DFT results

[r2SCAN+rVV10] Pca2₁ Hf0.5Zr0.5O2 with 3.12% Y on cation sites and 1.56% H on anion sites, zero external stress, one special quasi-random Zr16Hf15YO63H cell, domain-wall-free switching with interchange of the spacer and polar layers: mean travel of the anions relative to the cations = 0.565 Å, effective charge of an anion over its travel = -1.94 e
[r2SCAN+rVV10] polar orthorhombic (Pca21) Hf0.75Zr0.25O2 with Gd on 12.5% of the cation sites and compensating vacancies on 3.12% of the O sites, stress-free, one quasi-random Hf21Zr7Gd4O62 cell, uniform polarization reversal with the polar and spacer layers swapping roles: mean travel of the anions relative to the cations = 0.466 Å, effective charge of an anion over its travel = -1.97 e
[r2SCAN+rVV10] erbium-doped HfO2 in the polar Pca2_1 phase, Er on 6.25% of cation sites with compensating V_O on 1.56% of O sites, (001)-oriented film at +2% epitaxial strain, biaxial, one Hf30Er2O63 special quasirandom structure, uniform switching through the t-phase (remark: the tetragonal structure is no minimum here, so the path may pass by others): mean travel of the anions relative to the cations = 0.499 Å, effective charge of an anion over its travel = -1.86 e
[r2SCAN+rVV10] polar o-HfO2 co-doped on the cation sublattice with La (3.12%) and V (3.12%), stress-free, single Hf30LaVO64 special quasirandom structure, collective polarization reversal through the Pbcm intermediate with oxygen crossing the cation planes: mean travel of the anions relative to the cations = 0.733 Å, effective charge of an anion over its travel = -2.05 e
[r2SCAN+rVV10] Ce-substituted Pca2₁ HfO2, 12.5% of cation sites, (001) film with ε_xx = ε_yy = 0% in the film plane, one Hf28Ce4O64 SQS supercell, homogeneous reversal, former spacer layers carrying the polarization afterwards and former polar layers acting as spacers: mean travel of the anions relative to the cations = 0.538 Å, effective charge of an anion over its travel = -1.93 e
[r2SCAN+rVV10] polar orthorhombic (Pca21) Hf0.5Zr0.5O2 with Al on 6.25% of the cation sites and F on 3.12% of the anion sites, stress-free, one quasi-random Hf15Zr15Al2O62F2 cell, uniform polarization reversal through the tetragonal structure (remark: the tetragonal structure is distorted): mean travel of the anions relative to the cations = 0.527 Å, effective charge of an anion over its travel = -1.87 e
[r2SCAN+rVV10] polar o-ZrO2 co-doped on the cation sublattice with Sc (12.5%) and W (6.25%), 0 GPa, one Zr26Sc4W2O64 quasirandom supercell, spatially uniform +P to −P switching, tetragonal pathway: mean travel of the anions relative to the cations = 0.545 Å, effective charge of an anion over its travel = -1.95 e
[r2SCAN+rVV10] polar orthorhombic (Pca21) HfO2 with Y on 12.5% of the cation sites and compensating vacancies on 3.12% of the O sites, with the dopants filling adjacent cation planes in turn, normal to the polar phase's b axis, stress-free, Hf28Y4O62 cell, uniform polarization reversal with oxygen crossing the cation planes, through Pbcm: mean travel of the anions relative to the cations = 0.748 Å, effective charge of an anion over its travel = -2.01 e